CH₃CCH₂ adsorbate on Al/Cu-terminated θ-phase CuAl₂(101) was studied in rev-vdW-DF2, where its shortest adsorbate-to-substrate C–Cu bond distance equals 2.23 angstrom, its shortest adsorbate-to-substrate C–Al bond distance equals 1.99 angstrom, its maximum C-H bond length within the adsorbate equals 1.10 angstrom and its max. C-C bond length (adsorbate) equals 1.51 angstrom.